According to PBEsol, randomly placed S atoms on Si sites in TiSi2 (space group Fddd) (2.9 per 100 lattice sites, or 4% of the Si sites) has a typical nearest-neighbor distance d(S–S) of 4.78 Å, a typical distance d(S–Ti) to the closest Ti atom of 2.46 Å, a typical distance d(S–Si) to the closest Si atom of 2.56 Å, a typical nearest-neighbor distance d(Ti–Ti) of 3.16 Å, a typical distance d(Ti–Si) to the closest Si atom of 2.53 Å and a typical nearest-neighbor distance d(Si–Si) of 2.50 Å.